DFT results

Within HISS, K2H2TeS (space group Cm, no. 8) (remark: doubtful) is found to have a formation energy referenced to the P1 phases of KHTe and KHS of 11.59 meV/atom.